Calculated properties

Within PW91, tetragonal Ge2Ta [No. 139] (on the lattice of WGe2) is found to have a D(E) averaged from about 0.2 eV below to about 0.2 eV above EF of 0.267 states/eV per atom and an average band velocity magnitude at EF of 8.054 10⁵ m/s. trigonal S3TeVW [No. 156] was studied in DFT-LDA, where its D(E) averaged from about 0.2 eV below to about 0.2 eV above EF equals 0.560 states/eV per atom and its largest local magnetic moment (spin contribution) equals 0.018 μB. Within r2SCAN meta-GGA, tetragonal GeHf2SiTe2 [No. 115] (+3% biaxial strain in the (001) plane) (remark: doubtful: it relaxed to a cell whose proportions differ from the given one's by over 8%) is found to have a D(E) averaged from about 0.2 eV below to about 0.2 eV above EF of 0.171 states/eV per atom, a strain energy per atom of 24.89 meV per atom and an average in-plane stress (tensile positive) of 5.416 GPa. Within DFT-LDA, monoclinic Co3Ga2Sn2 [No. 8] is found to have a D(E) averaged from about 0.2 eV below to about 0.2 eV above EF of 0.960 states/eV per atom, a spin polarization near EF of -27.54 % and a largest local magnetic moment (spin contribution) of 0.714 μB. Al was studied in PBE+rVV10L, where its D(E) averaged from about 0.2 eV below to about 0.2 eV above EF equals 0.382 states/eV per atom and its average band velocity magnitude at EF equals 14.81 10⁵ m/s. tetragonal NbSi2 [No. 139] (on the lattice of MoSi2) was studied in SCAN, where its D(E) averaged from about 0.2 eV below to about 0.2 eV above EF equals 0.291 states/eV per atom and its average band velocity magnitude at EF equals 7.314 10⁵ m/s. A15 Cr3Si was studied in LAK, where its D(E) averaged from about 0.2 eV below to about 0.2 eV above EF equals 0.660 states/eV per atom. tetragonal FeNi6Pt [No. 123] (+3.6% shear strain between [110] and [001]) was studied in revPBE, where its D(E) averaged from about 0.2 eV below to about 0.2 eV above EF equals 1.176 states/eV per atom, its spin polarization near EF equals -65.45 % and its largest local magnetic moment (spin contribution) equals 2.904 μB. cubic Cu2GaIr [No. 225] (at 15 GPa) was studied in DFT (PBE), where its D(E) averaged from about 0.2 eV below to about 0.2 eV above EF equals 0.420 states/eV per atom and its average band velocity magnitude at EF equals 7.154 10⁵ m/s. Within r2SCAN meta-GGA, tetragonal Co2NiSi6 [No. 139] (-1% uniaxial strain along [110]) is found to have a D(E) averaged from about 0.2 eV below to about 0.2 eV above EF of 0.237 states/eV per atom. Within DFT (PBEsol), rhombohedral BiFe2O6Ru [No. 146] (remark: not the ground state; doubtful: the run may have ended in a false, metastable or unconverged electronic or spin state) is found to have a D(E) averaged from about 0.2 eV below to about 0.2 eV above EF of 0.836 states/eV per atom, a spin polarization near EF of -31.88 % and a largest local magnetic moment (spin contribution) of 3.325 μB. Within r2SCAN meta-GGA, orthorhombic PbRuS4 [No. 65] is found to have a D(E) averaged from about 0.2 eV below to about 0.2 eV above EF of 0.888 states/eV per atom.